Task: estimate the LDA result for a neutral Cu-on-Sc antisite (12-fold site) in Sc2Cu2Si3 (P21/m) (28-atom cell, from the pure elements) (remark: doubtful: it includes the strain energy of another functional's geometry).
Answer: energy of formation 3.29 eV

Task: estimate the r²SCAN result for a neutral Cl vacancy (site 1 of 3) in BaGdCl5 (C2/c) (28-atom cell).
Answer: total magnetic moment per cell 27 μ_B and largest local magnetic moment (spin contribution) 6.769 μ_B

Task: estimate the MS1 result for Hf2Pt2GaBi (I-42d, tetragonal).
Answer: calculated minimum direct energy gap 0.943 eV

Q: What does HSE give for Sr2SiO4 (Fddd, orthorhombic)?
A: The heat of formation is -3.12 eV/atom.
Experiment gives Sr2SiO4 (phase not stated) a formation enthalpy of -2304.5 kJ/mol (298 K).